Computed values

## Cu2ZnSiS2Te2 (space group C2), (001) biaxial strain, ε = -1.5%
HSE06 results
remark: without LO-TO splitting
highest phonon wavenumber at q = 0 (without LO–TO splitting): 491 1/cm

## Ba2Pd3Ga (space group Pmm2)
BEEF-vdW results
E_f: -0.64 eV atom⁻¹

## AgPt2Cu (space group Pmmm)
SevenNet-0 (machine-learned potential) results
bulk modulus B: 172 GPa

## CsMgN3O6 (space group R3)
r2SCAN0+SOC results
computed Eg (direct): 5.922 eV

## SnGe2Pb5 (space group R3m)
PBEsol results
E_f: 0.27 eV atom⁻¹

## B5N4Sb (space group I-4)
TASK results
me*: 0.34 mₑ

## Mg4STe3 (space group Cm), +2% biaxial strain in the (001) plane, other dimensions held
HSE06 results
computed VBM–CBM gap: 2.63 eV

## Cd2HgZnSe3S (space group Pmm2), (001) biaxial strain, ε = -1.2%
HSE06 results
computed Eg (direct): 1.116 eV
E_strained − E_unstrained: 1.310 meV per atom
mean in-plane stress σ∥ (positive = tensile): -0.665 GPa